Simulation summary

## arsenene monolayer in contact with ZrSiSe
r2SCAN+rVV10 results
unrelaxed work of separation W_sep: 0.261 J/m^2
interlayer distance: 3.409 Å
contact work function: 4.888 eV
change in vacuum level upon adsorption of the 2D material: 0.065 eV

## monolayer BiOCl on Ga(010)
r2SCAN+rVV10 results
unrelaxed work of separation W_sep: 0.245 J/m^2
interlayer distance: 3.235 Å
contact work function: 4.865 eV

## HfSe₂ monolayer in contact with PdBi₂
r2SCAN+rVV10 results
unrelaxed work of separation W_sep: 0.395 J/m^2
interlayer distance: 3.318 Å
contact work function: 3.773 eV
change in vacuum level upon adsorption of the 2D material: 1.141 eV

## monolayer WSSe (S side down) on Ti3C2Cl2
r2SCAN+rVV10 results
unrelaxed work of separation W_sep: 0.290 J/m^2
interlayer distance: 3.256 Å
contact work function: 4.535 eV
change in vacuum level upon adsorption of the 2D material: -0.586 eV

## MoSSe monolayer (Se side down) in contact with Fe(110)
r2SCAN+rVV10 results
unrelaxed work of separation W_sep: 1.392 J/m^2
interlayer distance: 2.309 Å
contact work function: 5.057 eV
change in vacuum level upon adsorption of the 2D material: 0.157 eV

## ZrS₂ monolayer in contact with Ca₂N
r2SCAN+rVV10 results
unrelaxed work of separation W_sep: 2.336 J/m^2
interlayer distance: 2.276 Å
contact work function: 3.590 eV
change in vacuum level upon adsorption of the 2D material: 1.575 eV

## MoSSe monolayer (S side down) in contact with Hf(0001)
r2SCAN+rVV10 results
unrelaxed work of separation W_sep: 3.396 J/m^2
interlayer distance: 1.742 Å
contact work function: 4.510 eV
change in vacuum level upon adsorption of the 2D material: -0.188 eV

## monolayer GeSe on In(001)
r2SCAN+rVV10 results
unrelaxed work of separation W_sep: 0.492 J/m^2
interlayer distance: 3.099 Å
contact work function: 4.042 eV
change in vacuum level upon adsorption of the 2D material: 0.093 eV